amorphous Al2O3 with 7.2 OH per nm², reaction O-H* + AlMe3 → O-AlMe2* + CH4 (AlMe3 = trimethylaluminium), 1.11 nm² cell | HSE06-D3(BJ)//r2SCAN+rVV10 (remark: not checked against measurements; one patch of a glass that a learned potential made; the slab has a lower form) | reaction energy (from the separated reactants to the adsorbed products) -3.57 eV | reaction energy (from the separated reactants to the separated products) -3.34 eV | desorption energy of the gaseous product 0.23 eV
a bilayer of H-MoSTe (S-Mo-Te from the bottom) on WSe2 midway between AbA BcB and AbA CaC stacking, sites lettered from the bottom, anions in capitals, strained to a common lattice | HSE06-D3(BJ) on r2SCAN+rVV10 geometries (remark: not checked against measurements) | electrostatic potential step (vacuum above minus below) 1514.2 mV
La3InC (space group Pm-3m), r2SCAN structure | PBEsol + Boltzmann transport with a constant mean free path (remark: the same calculation in r2SCAN missed its lab check) | apparent carrier density from the size of the mean Hall coefficient at 295 K 1.81 ×10²² cm⁻³ | Hall mobility at 295 K per nm of mean free path 1.34 cm²/(V s)
substitutional In at the Al site 5.5 Å below the Al-terminated γ-TiAl(110) surface, orientation given in four-atom-cell notation | BEEF-vdW on rescaled rev-vdW-DF2 geometries (remark: the same calculation in rev-vdW-DF2 missed its lab check on pure metals) | substitution energy (In taken from gaseous InH3 minus 3/2 H2, Al returned to solid Al) -1.22 eV
rutile TiO2 codoped with 2 In_Ti and 2 Ta_Ti per 8 f.u., lowest arrangement found, stress-free, space group Ima2, the ideal rutile cell's axes a ≤ b, single domain at 0 K and fixed strain | r2SCAN+rVV10 with PBEsol's Born charges and ε∞ (remark: this method missed its lab check; undoped rutile TiO2 comes out much too soft) | permittivity between fields of ±1 MV/cm (along b) 96.4 | polarization induced by 1 MV/cm (along b) 8.45 μC/cm² | energy density stored at 1 MV/cm (along b) 3.99 J/cm³
gas-phase dissociative electron attachment e⁻ + MgCl(NMe2) → MgCl + NMe2⁻ | r2SCAN-D4//ωB97X-D3(BJ) (remark: not checked against measurements) | thermochemical threshold energy at 0 K 2.14 eV
amorphous In-Ga-Zn-O (In:Ga:Zn = 4:1:1), In atom (neighbours O at 2.08, 2.11, 2.17, 2.23, 2.39 and 2.54 Å; nearest metal In at 3.22 Å; 6.06 Å from the defect) at an O vacancy (charge +1; the missing O was bonded to 3 In and 2 Zn; nearest metals In at 2.4 Å, Zn at 2.4 Å, In at 2.5 Å, Zn at 2.5 Å and In at 2.6 Å) | DFT-r2SCAN (remark: not checked against measurements; a learned potential made the glass; it may ionize in a larger cell; this method's Ga and In couplings were 30 to 70% too small in two measured radicals; the isotropic part lacks core polarization; this form is never the stable one in HSE06) | isotropic ¹¹⁵In hyperfine coupling 119 MHz | principal ¹¹⁵In hyperfine value (smallest in size) 118 MHz | principal ¹¹⁵In hyperfine value (middle in size) 118 MHz | principal ¹¹⁵In hyperfine value (largest in size) 122 MHz
Co(0001) with a terrace Cl coverage of 7.1 nm⁻², etch step *CoCl2 + *Cl → CoCl3(g) (the Co is an adatom, and takes Cl from the terrace), surface unit cell of 0.84 nm² | r2SCAN+rVV10 (remark: not checked against measurements; the open-shell product is less sure) | reaction energy (to the separated products) 2.32 eV | desorption energy of the gaseous product 2.48 eV | desorption energy of the gaseous product (from its lowest adsorbed form found) 2.81 eV
TiSi2 (space group Fddd), dissolved Sn, rich limits set by the pure elements or spontaneous vacancies, ignoring other compounds | PBEsol on r2SCAN geometries (remark: the same calculation in r2SCAN missed its lab check) | equilibrium activation energy of diffusion by Si vacancies, from its most stable site (Ti-rich) 2.46 eV | equilibrium activation energy of diffusion by Si vacancies, from its most stable site (Si-rich) 3.47 eV
amorphous In-Ga-Zn oxide (In:Ga:Zn = 2:1:1), O atom (bonded to 2 In and 1 Zn; 3.30 Å from the defect) at an O vacancy holding one H (charge -1; as H on metal; the missing O was bonded to 4 In; nearest metals In at 1.9 Å, In at 2.4 Å, In at 2.7 Å, In at 2.9 Å and In at 3.5 Å) | DFT-r2SCAN (remark: such values missed their lab check; a learned potential made the glass; it may ionize in a larger cell; metals trap two of the electrons, and in HSE06 such forms are almost never as stable as charge +1) | quadrupole coupling C_Q of ¹⁷O -3.71 MHz | field-gradient asymmetry η 0.71
L12 Ir3Ta, r2SCAN-relaxed structure | r2SCAN + Boltzmann transport with a constant mean free path (remark: this method missed its lab check; the bands' parts of the mean Hall coefficient nearly cancel, so unequal scattering could change even its sign) | ordinary weak-field Hall coefficient at 295 K (negative if electron-like) 0.339 ×10⁻¹⁰ m³/C
α-cristobalite SiO2(101) with 4.9 single silanols per nm², surface O atom (bonded to H and Si, and to Mo of the adsorbate; donating an H bond to O; 0.3 Å below the adsorbate-free surface's top heavy atom) beside intact adsorbed MoOCl4, coverage 0.61 per nm² | HSE06 ΔSCF on r2SCAN+rVV10 geometries (remark: its lab check passed, but had no case like this) | core-level O 1s binding energy (from the vacuum level of the adsorbate-free surface, calibrated to one measured line) 538.73 eV | core-level O 1s binding-energy shift (relative to the substrate's own line) 0.78 eV
β-Si3N4 (0001) with surface densities of 6.0 nm⁻² for NH2 and 6.0 nm⁻² for NH, intact adsorbed Si2Cl6, at a coverage of 0.67/nm² | r2SCAN on r2SCAN+rVV10 geometries | shift of the vacuum level by the adsorbate (relative to the adsorbate-free surface) 1.44 eV
C_Se adjacent to V_Se in the same Se plane, free-standing 2H-WSe2 single layer | DFT-HSE06 (remark: a lower bound, as the guest's own compounds aren't counted; not checked against measurements) | formation energy when neutral (W-rich, with C from graphite) 4.32 eV | formation energy when neutral (Se-rich, with C from graphite) 6.26 eV
O-covered Ir(111) (0.25 ML, fcc sites, 2×2), Hf atom (bonded to 4 N, and to O and Ir of the surface) of intact adsorbed Hf(NMe2)4, at a coverage of 0.98/nm² | RPBE ΔSCF on r2SCAN+rVV10 geometries (remark: not checked against measurements; less sure for a transition metal in a compound) | core-level Hf 4f7/2 binding-energy shift (relative to Hf bonded to 4 N in gaseous Hf(NMe2)4, after adding the adsorbate-free surface's work function) 0.61 eV
polar orthorhombic (space group No. 29) Hf0.5Zr0.5O2 co-substituted with La (3.12% of cation sites) and Sc (3.12% of cation sites) plus compensating O-site vacancies (1.56% of O sites), fully relaxed, one Hf15Zr15LaScO63 special quasirandom structure (SQS), single-domain, x_1 along the long axis and x_3 along P, with P referenced to fluorite | r2SCAN+rVV10 (remark: not checked against measurements) | elastic constant C11 375 GPa | elastic constant C22 375 GPa | elastic constant C33 374 GPa | elastic constant C23 121 GPa | elastic constant C13 113 GPa | elastic constant C12 144 GPa